DFT results

Calculations on GaAu<sub>5</sub>CaGe [Imm2] with DFT-PBEsol (remark: doubtful: the cell and its end members may not have kept one structure) yield a ΔH<sub>mix</sub> relative to CaAu<sub>5</sub>Ga<sub>2</sub> (Immm) and CaAu<sub>5</sub>Ge<sub>2</sub> (Immm) of 0.265 meV/atom.